1. otavite (cadmium(II) carbonate), +1.5% uniaxial strain parallel to [0001]: optB88-vdW energy relative to the unstrained cell 0.431 meV/atom, uniaxial stress, positive in tension 0.811 GPa
2. ordered Mg0.75Zn0.25O (space group I4/mmm), +3.6% (001) biaxial strain: rigid-ion Morse (force field) energy relative to the unstrained cell 21.21 meV/atom, mean in-plane stress, positive in tension 9.111 GPa
3. zinc-blende BP (space group F-43m), -2% uniaxial strain along [111]: GFN1-xTB (tight binding) energy relative to the unstrained cell 5.518 meV/atom, uniaxial stress, positive in tension -7.473 GPa
4. fluorite-type nickel disilicide, shear strain of +4.5% between the [001] and [110] directions: PET-OMAD-S (machine-learned potential) energy relative to the unstrained cell 4.275 meV/atom, shear stress 2.375 GPa
5. rutile tin(IV) oxide (space group P4_2/mnm), -3% (001) biaxial strain: PBE energy relative to the unstrained cell 20.60 meV/atom, mean in-plane stress, positive in tension -8.715 GPa
6. boron nitride (BN) (space group P-6m2), -2% (0001) biaxial strain: LDA energy relative to the unstrained cell 25.90 meV/atom, mean in-plane stress, positive in tension -25.11 GPa
7. gallium mononitride (GaN), -3% uniaxial strain parallel to [0001]: PET-OMat-S (machine-learned potential) energy relative to the unstrained cell 11.62 meV/atom, uniaxial stress, positive in tension -10.23 GPa
8. GaBP2 (space group R3m), +3% biaxial strain in the (0001) plane, other dimensions held: PBE+D3(BJ) energy relative to the unstrained cell 20.69 meV/atom, mean in-plane stress, positive in tension 6.629 GPa
9. LiZnN (space group F-43m), +1.5% biaxial strain in the (111) plane: PBEsol energy relative to the unstrained cell 3.056 meV/atom, mean in-plane stress, positive in tension 3.562 GPa
10. 2H-stannic sulfide, (0001) biaxial strain, ε_∥ = +1%, ε_⊥ = 0: LDA energy relative to the unstrained cell 2.114 meV/atom, mean in-plane stress, positive in tension 1.630 GPa
11. cubic boron monoarsenide, -1.2% (110) biaxial strain: GFN1-xTB (tight binding) energy relative to the unstrained cell 4.622 meV/atom, mean in-plane stress, positive in tension -4.808 GPa
12. cadmium(II) telluride (CdTe), (001) biaxial strain, ε_∥ = +1.5%, ε_⊥ = 0: bond-order (force field) energy relative to the unstrained cell 3.784 meV/atom, mean in-plane stress, positive in tension 1.151 GPa